DFT results

[DFT-PBEsol] InGaAl2P4 (P3m1, no. 156), neutral lithium in an interstitial position, periodic cell with 32 atoms (remark: doubtful): total magnetization of the cell = 0.473 μB, largest atomic spin magnetic moment = 0.014 μB
[DFT (LDA)] AlBN2 (Pmc21, no. 26), neutral hydrogen in an interstitial position, periodic cell with 64 atoms: total magnetization of the cell = 1 μB, largest atomic spin magnetic moment = 0.351 μB
[DFT-PBEsol] Al2AsSb (P3m1), neutral As interstitial, 48-atom cell (remark: doubtful): total magnetization of the cell = 0.090 μB, largest atomic spin magnetic moment = 0.012 μB
[DFT-PBEsol] Co4GeSi3 (R3), Zn substituting for Co (next to 6 Co, 1 Ge and 6 Si), 1 in 16 (remark: doubtful): total magnetization of the cell = 0.375 μB, largest atomic spin magnetic moment = 0.033 μB